{"compound": "gas-phase reaction La(NEt2)3 → La(NEt2)2 + NEt2", "method": "CCSD(T)//PBE0-D3(BJ)", "remark": "not checked against measurements", "bond dissociation enthalpy at 298 K [kJ/mol]": 339.4}
{"compound": "gas-phase reaction Hf(CF3)Cl3 → HfCl3 + CF3", "method": "CCSD(T)//PBE0-D3(BJ)", "remark": "not checked against measurements", "bond dissociation enthalpy at 298 K [kJ/mol]": 297.4}
{"compound": "the gas-phase reaction MoCl3(NH2)2 → MoCl2(NH2)2 + Cl", "method": "ωB97M-V//PBE0-D3(BJ)", "bond dissociation enthalpy at 298 K [kJ/mol]": 271.1, "reaction free energy at 298 K and 1 bar [kJ/mol]": 224, "reaction free energy at 500 K and 1 bar [kJ/mol]": 193, "reaction free energy at 700 K and 1 bar [kJ/mol]": 161}
{"compound": "the gas-phase reaction Ru(acac)2(CO)2 → Ru(acac)(CO)2 + acac", "system": "acac: acetylacetonato", "method": "ωB97M(2)//PBE0-D3(BJ)", "remark": "not checked against measurements", "bond dissociation enthalpy at 298 K [kJ/mol]": 335.0}
{"compound": "the gas-phase reaction Lu(NH2)3 → Lu(NH2)2 + NH2", "method": "r2SCAN-D4//PBE0-D3(BJ)", "remark": "not checked against measurements", "bond dissociation enthalpy at 298 K [kJ/mol]": 386.9}
{"compound": "gas-phase reaction Ca(acac)2 → Ca(acac) + acac", "system": "acac: acetylacetonato", "method": "r2SCAN-D4//PBE0-D3(BJ)", "remark": "not checked against measurements", "bond dissociation enthalpy at 298 K [kJ/mol]": 506.6}
{"compound": "gas-phase reaction AgBr → Ag + Br", "method": "ωB97M(2)//PBE0-D3(BJ)", "bond dissociation enthalpy at 298 K [kJ/mol]": 276.2}
{"compound": "gas-phase reaction Zr(OMe)4(OH2) → Zr(OMe)4 + H2O", "method": "ωB97M(2)//PBE0-D3(BJ)", "remark": "not checked against measurements", "bond dissociation enthalpy at 298 K [kJ/mol]": 40.2}
{"compound": "gas-phase reaction NiF → Ni + F", "method": "PBE0-D3(BJ)", "remark": "a ground state's spin is unsure", "bond dissociation enthalpy at 298 K [kJ/mol]": 406.4, "entropy of reaction at 298 K and 1 bar [J/(mol K)]": 102}
{"compound": "gas-phase reaction Ti(NMe2)4(NMe3) → Ti(NMe2)4 + NMe3", "method": "PBE0-D3(BJ)", "remark": "not checked against measurements; a ligand is only loosely held", "bond dissociation enthalpy at 298 K [kJ/mol]": 17.5, "entropy of reaction at 298 K and 1 bar [J/(mol K)]": 149}
{"compound": "gas-phase reaction Si(OH) → Si + OH", "method": "ωB97M-V//PBE0-D3(BJ)", "remark": "not checked against measurements", "bond dissociation enthalpy at 298 K [kJ/mol]": 496.9, "reaction free energy at 298 K and 1 bar [kJ/mol]": 463, "reaction free energy at 500 K and 1 bar [kJ/mol]": 440, "reaction free energy at 700 K and 1 bar [kJ/mol]": 416}
{"compound": "gas-phase reaction Sc(OH)3 → Sc(OH)2 + OH", "method": "CCSD(T)//PBE0-D3(BJ)", "remark": "not checked against measurements", "bond dissociation enthalpy at 298 K [kJ/mol]": 536.8}